Compound	System	Theory	Remark	Result
gaseous NBr2	name: nitrogen dibromide	G0W0@ωB97X-D3(BJ)//ωB97X-D3(BJ)	not checked against measurements	binding energy of occupied level 7 (counted from the highest, with levels of like energy grouped) 13.9 eV; binding energy of occupied level 8 (counted from the highest, with levels of like energy grouped) 14.3 eV; binding energy of occupied level 9 (counted from the highest, with levels of like energy grouped) 14.6 eV; binding energy of occupied level 10 (counted from the highest, with levels of like energy grouped) 15.2 eV; binding energy of occupied level 11 (counted from the highest, with levels of like energy grouped) 15.5 eV; binding energy of occupied level 12 (counted from the highest, with levels of like energy grouped) 21.1 eV
gaseous SbS	name: antimony monosulfide	G0W0@ωB97X-D3(BJ)//ωB97X-D3(BJ)	not checked against measurements	binding energy of occupied level 7 (counted from the highest, with levels of like energy grouped) 16.5 eV; binding energy of occupied level 8 (counted from the highest, with levels of like energy grouped) 21.6 eV
gaseous PtI3	name: platinum triiodide	G0W0@ωB97X-D3(BJ)//ωB97X-D3(BJ)	not checked against measurements	binding energy of occupied level 7 (counted from the highest, with levels of like energy grouped) 10.1 eV; binding energy of occupied level 8 (counted from the highest, with levels of like energy grouped) 10.2 eV; binding energy of occupied level 9 (counted from the highest, with levels of like energy grouped) 10.4 eV; binding energy of occupied level 10 (counted from the highest, with levels of like energy grouped) 10.7 eV; binding energy of occupied level 11 (counted from the highest, with levels of like energy grouped) 11.1 eV; binding energy of occupied level 12 (counted from the highest, with levels of like energy grouped) 11.8 eV
gaseous NiF	name: nickel monofluoride	G0W0@ωB97X-D3(BJ)//ωB97X-D3(BJ)	not checked against measurements	binding energy of occupied level 7 (counted from the highest, with levels of like energy grouped) 13.0 eV; binding energy of occupied level 8 (counted from the highest, with levels of like energy grouped) 13.4 eV; binding energy of occupied level 9 (counted from the highest, with levels of like energy grouped) 33.0 eV
gaseous (CF3)2C=CH2	name: hexafluoroisobutene	G0W0@ωB97X-D3(BJ)//ωB97X-D3(BJ)	-	binding energy of occupied level 7 (counted from the highest, with levels of like energy grouped) 16.5 eV; binding energy of occupied level 8 (counted from the highest, with levels of like energy grouped) 17.3 eV; binding energy of occupied level 9 (counted from the highest, with levels of like energy grouped) 17.3 eV; binding energy of occupied level 10 (counted from the highest, with levels of like energy grouped) 18.0 eV
gaseous AsMe2(NHtBu)	name: (tert-butylamino)dimethylarsine	G0W0@ωB97X-D3(BJ)//ωB97X-D3(BJ)	-	binding energy of occupied level 7 (counted from the highest, with levels of like energy grouped) 14.1 eV; binding energy of occupied level 8 (counted from the highest, with levels of like energy grouped) 14.5 eV; binding energy of occupied level 9 (counted from the highest, with levels of like energy grouped) 15.2 eV; binding energy of occupied level 10 (counted from the highest, with levels of like energy grouped) 16.0 eV; binding energy of occupied level 11 (counted from the highest, with levels of like energy grouped) 17.7 eV; binding energy of occupied level 12 (counted from the highest, with levels of like energy grouped) 18.5 eV
gaseous CCl3O	name: trichloromethoxy radical	G0W0@ωB97X-D3(BJ)//ωB97X-D3(BJ)	not checked against measurements	binding energy of occupied level 7 (counted from the highest, with levels of like energy grouped) 12.9 eV; binding energy of occupied level 8 (counted from the highest, with levels of like energy grouped) 13.0 eV; binding energy of occupied level 9 (counted from the highest, with levels of like energy grouped) 13.3 eV; binding energy of occupied level 10 (counted from the highest, with levels of like energy grouped) 13.4 eV; binding energy of occupied level 11 (counted from the highest, with levels of like energy grouped) 13.7 eV; binding energy of occupied level 12 (counted from the highest, with levels of like energy grouped) 14.7 eV
gaseous RhBr2	name: rhodium dibromide	G0W0@ωB97X-D3(BJ)//ωB97X-D3(BJ)	not checked against measurements	binding energy of occupied level 7 (counted from the highest, with levels of like energy grouped) 11.6 eV; binding energy of occupied level 8 (counted from the highest, with levels of like energy grouped) 11.7 eV; binding energy of occupied level 9 (counted from the highest, with levels of like energy grouped) 11.9 eV; binding energy of occupied level 10 (counted from the highest, with levels of like energy grouped) 13.5 eV; binding energy of occupied level 11 (counted from the highest, with levels of like energy grouped) 13.6 eV; binding energy of occupied level 12 (counted from the highest, with levels of like energy grouped) 14.7 eV